Computed values

lanthanum- and tungsten-doped TiO₂ anatase (2 La and 1 W in place of titanium in 16 formula units), lowest arrangement found, stress-free, space group P1, the ideal anatase cell's axes a ≤ b, single domain at 0 K and fixed strain by r²SCAN+rVV10 with PBEsol's Born charges and ε∞ (remark: this method missed its lab check; the cell is polar, so this may be a frozen ferroelectric's response) → min. principal dielectric constant (static) 23.4, intermediate principal value of the static permittivity tensor 43.2, largest principal zero-frequency dielectric constant 54.1
a (100) superlattice of anatase TiO2 and SiO2, 2 and 2 cation planes in turn, stress-free, space group P2/m, the ideal anatase cell's axes, single domain at 0 K and fixed strain by DFT (PBEsol) (remark: the same calculation in r2SCAN+rVV10 missed its lab check) → min. principal dielectric constant (static) 11.1, intermediate principal value of the static permittivity tensor 15.2, largest principal zero-frequency dielectric constant 23.6
Nd/Al co-doped SrTiO₃ perovskite (1 Nd replacing Sr and 1 Al replacing Ti per 8 f.u.), one quasi-random cell, stress-free, space group P1, pseudocubic axes a ≤ b ≤ c, single domain at 0 K and fixed strain by DFT (PBEsol) (remark: the same calculation in r2SCAN+rVV10 missed its lab check; the cell is polar, so this may be a frozen ferroelectric's response; omits the quantum motion that keeps real SrTiO3 non-polar) → min. principal dielectric constant (static) 122, intermediate principal value of the static permittivity tensor 215, largest principal zero-frequency dielectric constant 301
rutile TiO2 with 2 La for Ti and 2 interstitial Li in 8 formula units, lowest arrangement found, stress-free, space group P1, the ideal rutile cell's axes a ≤ b, single domain at 0 K and fixed strain by DFT-LDA (remark: the same calculation in r2SCAN+rVV10 missed its lab check; the rutile cell is partly reconstructed; another form of the cell is lower in this method; undoped rutile TiO2 comes out much too soft) → min. principal dielectric constant (static) 14.6, intermediate principal value of the static permittivity tensor 19.1, largest principal zero-frequency dielectric constant 27.5
superlattice of alternating (001) layers of perovskite SrZrO₃ and BaZrO₃, 1 and 1 cation planes in turn, stress-free, space group P21/m, pseudocubic axes a ≤ b, single domain at 0 K and fixed strain by DFT-LDA (remark: not checked against measurements) → min. principal dielectric constant (static) 32.5, intermediate principal value of the static permittivity tensor 37.8, largest principal zero-frequency dielectric constant 45.7
TiO₂ (anatase, 16 f.u.) with Ti partially replaced by 1 Al and 1 V, lowest arrangement found, stress-free, space group Pm, the ideal anatase cell's axes a ≤ b, single domain at 0 K and fixed strain by DFT-LDA (remark: the same calculation in r2SCAN+rVV10 missed its lab check; the cell is polar, so this may be a frozen ferroelectric's response) → min. principal dielectric constant (static) 28.7, intermediate principal value of the static permittivity tensor 47.9, largest principal zero-frequency dielectric constant 52.6
rutile-structured TiO₂ with Ti-site co-substitution of 1 Zn and 2 Sb per 16-f.u. supercell, lowest arrangement found, stress-free, space group P1, the ideal rutile cell's axes a ≤ b, single domain at 0 K and fixed strain by r²SCAN+rVV10 with PBEsol's Born charges and ε∞ (remark: this method missed its lab check; the rutile cell can't hold a distortion that may lower it; a very soft mode makes the permittivity uncertain along one axis; functionals disagree on whether it's polar; the cell is polar, so this may be a frozen ferroelectric's response; its symmetry isn't settled; undoped rutile TiO2 comes out much too soft) → min. principal dielectric constant (static) 183, intermediate principal value of the static permittivity tensor 479, largest principal zero-frequency dielectric constant 3450
perovskite compound GdScO₃, (110) film at 0% biaxial strain, space group P-1, pseudocubic axes a ≤ b, single domain at 0 K and fixed strain by DFT (PBEsol) (remark: not checked against measurements) → min. principal dielectric constant (static) 22.1, intermediate principal value of the static permittivity tensor 26.7, largest principal zero-frequency dielectric constant 30.4
Nd/Al co-doped CaTiO₃ perovskite (3 Nd replacing Ca and 3 Al replacing Ti per 8 f.u.), one quasi-random cell, stress-free, space group P1, pseudocubic axes a ≤ b ≤ c, single domain at 0 K and fixed strain by DFT (PBEsol) (remark: the same calculation in r2SCAN+rVV10 missed its lab check; the perovskite cell's tilts and polarity may come from its cation order; the cell is polar, so this may be a frozen ferroelectric's response; r2SCAN+rVV10 overestimates undoped CaTiO3's permittivity) → min. principal dielectric constant (static) 40.9, intermediate principal value of the static permittivity tensor 62.9, largest principal zero-frequency dielectric constant 74.7
perovskite BaTiO3 with 1 Ca for Ti and 1 O vacancy in 8 formula units, lowest arrangement found, stress-free, space group Pm, pseudocubic axes a ≤ b ≤ c, single domain at 0 K and fixed strain by DFT-LDA (remark: the same calculation in r2SCAN+rVV10 missed its lab check; functionals give different space groups; the cell is polar, so this may be a frozen ferroelectric's response) → min. principal dielectric constant (static) 23.4, largest principal zero-frequency dielectric constant 173
a (001) superlattice of perovskite BaTiO3 and BaZrO3, 2 and 2 cation planes in turn, stress-free, space group Pnc2, pseudocubic axes a ≤ b, single domain at 0 K and fixed strain by DFT-LDA (remark: the same calculation in r2SCAN+rVV10 missed its lab check; the cell is polar, so this may be a frozen ferroelectric's response) → min. principal dielectric constant (static) 29.3, intermediate principal value of the static permittivity tensor 35.8, largest principal zero-frequency dielectric constant 55.9